Simulation summary

HISS run on La5PAs4 (space group Immm), (010) surface, 6.1 Å film (remark: doubtful: this k-mesh is coarse for a metal) finished: electron affinity = 3.39 eV
r²SCAN+D3(BJ)-ATM run on IrIn2O6(001) slab (space group Pnnm), 13.1 Å thin film finished: density of states within about 0.2 eV of the Fermi level = 0.516 states/eV per atom
r²SCAN run on Sb2STe2, neutral sulfur monovacancy (6-fold site) in a sheet, 40-atom host supercell (remark: doubtful: the cells may differ in a second way, such as a distortion that only some of them made, so their differences needn't come from the stated change) finished: ionization energy = 5.38 eV
vdW-DF3-opt2 run on ordered NbAs0.25P0.75 (space group Pc), neutral arsenic monovacancy, 32-atom cell, μi = μi(pure element) (remark: doubtful: it includes the strain energy of another functional's geometry) finished: formation energy = 3.87 eV
vdW-DF3-opt1 run on Zr2Ta2MoC5(010) slab (space group Imm2), 6.8 Å thin film finished: computed band gap = 0.00 eV
BEEF-vdW run on IrAu8 (space group I4/mmm) finished: computed band gap = 0.00 eV
SOGGA11 run on FeNi6Ga (space group P4/mmm) finished: net magnetic moment = 0.64 μB/atom
PBEsol run on Sc4IrCu2In (space group R-3m), neutral iridium monovacancy, 32-atom host supercell finished: density of states within about 0.4 eV of the Fermi level = 0.741 states/eV per atom